## RaGe4O9 in P-6c2
r²SCAN results
magnetization M: 0.00 μB/atom

## Cs2Ba2SrO4 in P3m1
r2SCAN+rVV10 results
modulus of rigidity: 14 GPa
Young's modulus E: 38 GPa

## Th2TiN4 in Cmce
r²SCAN results
modulus of rigidity: 113 GPa
Young's modulus E: 286 GPa

## MgIn2SnN4 in I-4
DD-r2SCANH with spin-orbit coupling results
computed bandgap energy: 1.54 eV

## GdGe17Si6O47F in P1
r²SCAN results
incompressibility: 38 GPa

## Fe1 Ge2 La1 in No. 2
r²SCAN results
magnetization M: 0.00 μB/atom

## FeAlN2 in P3m1
HSE06 results
computed bandgap energy: 2.76 eV

## type-I clathrate Ba4Zn3Ge20
r²SCAN results
heat of formation: -0.33 eV per atom

## Lu5 Pd4 Pt5 Sn4 Zn1 in No. 82, He_i defect
r²SCAN results
change in total magnetization of the cell upon insertion of one He atom: 0.00 μB

## KGaGeSe4 in I-4
r2SCAN+rVV10 results
heat of formation: -0.75 eV per atom

## B1 Fe1 N1 O6 Tl1 in No. 146
r2SCAN+U+rVV10 results
cell volume per atom: 13.4 Å³ per atom

## Cu4 Dy2 Na2 S9 Sc2 in No. 12
r²SCAN results
remark: 4f levels left out
computed min. direct gap: 0.90 eV

## Cu1 Na1 Sn1 Te2 in No. 62
r²SCAN results
heat of formation: -0.44 eV per atom

## RbHf7Nb2N10 in P-6m2
r²SCAN results
heat of formation: -1.62 eV per atom

## Cu3 Li1(10-10) surface in No. 194
r²SCAN results
surface energy γ: 1.23 J m⁻²

## Mo2B9P13 in R3m
r²SCAN results
ρ: 3.75 g cm⁻³
E_coh: 5.06 eV per atom
N(EF): 0.185 per eV per atom

## B1 O3 Pb1 in No. 148
r²SCAN results
stabilization energy due to electron self-trapping: 0.55 eV
electron polaron level depth (E_CBM − ε_pol): 1.58 eV

## W7As2 in I4/mmm
r²SCAN results
modulus of rigidity: 54 GPa
Young's modulus E: 136 GPa

## Pd6Se in P4/mmm
r²SCAN results
ρ: 10.70 g cm⁻³
ΔE vs. competing phases: 25 meV per atom
E_coh: 3.97 eV per atom
N(EF): 0.59 per eV per atom

## Al3 Sb1 Te3 in No. 31
r2SCAN+rVV10 results
magnetization M: 0.00 μB/atom

## As3 Se6 Y7 in No. 12
r²SCAN results
cell volume per atom: 26.1 Å³ per atom

## Ga2GeSiSe2 in R3m
HSE06 results
computed bandgap energy: 1.32 eV

## B1 Be2 F2 K1 O3 in No. 155
r²SCAN results
magnetization M: 0.00 μB/atom

## Al2O3 in R-3
r²SCAN results
modulus of rigidity: 129 GPa
Young's modulus E: 329 GPa
measured: Al2O3 (corundum, R-3c): Young's modulus 380 GPa (synthetic); Al2O3 (phase not stated): shear modulus 154 GPa (296 K, fiber, 20 um diameter)